Calculated properties

PBE gives Fe3Mn [#221] (remark: doubtful) a cell volume per atom of 10 Å3/atom. PBE gives Ta3VC4 [#12] a DOS within ~0.2 eV of EF of 0.427 states/eV per atom. PET-OMat-S (machine-learned potential) predicts that HfNbCN [#160] has a cell volume per atom of 12 Å3/atom. PET-MAD-S 1.6 (machine-learned potential) gives TaNi2 [I4/mmm] (at 5 GPa) (remark: without LO-TO splitting) a top zone-centre optical mode of 276 cm-1. PBEsol predicts that Pb5SSe2Te2 [R3m] has a cell volume per atom of 30 Å3/atom. PET-OMat-S (machine-learned potential) gives a sheet of Bi2Te2S a min. optical phonon freq. at Γ (imag. as negative) of 34.39 cm-1. PBE predicts that CsAuSe [Cmcm] has a CBM effective mass of 0.52 m₀. PBE gives a sheet of WReS4 a DOS within ~0.2 eV of EF of 0.529 states/eV per atom.